an O vacancy with added 2 F near the interface of SiO2 on the polar faces of 4H-SiC (model 3), 0.8 Å into the amorphous SiO2 from interface 1, the Si face, (0001), of 4H-SiC against SiO2; HSE06 (remark: one site in one model; not checked against measurements); binding energy (positive if bound) relative to 2 separate atoms of interstitial F 3.1 Å into the amorphous SiO2 (Fermi level at the VBM of 4H-SiC) 7.08 eV; binding energy (positive if bound) relative to 2 separate atoms of interstitial F 3.1 Å into the amorphous SiO2 (Fermi level at mid-gap of 4H-SiC) 3.95 eV; binding energy (positive if bound) relative to 2 separate atoms of interstitial F 3.1 Å into the amorphous SiO2 (Fermi level at the CBM of 4H-SiC) 0.81 eV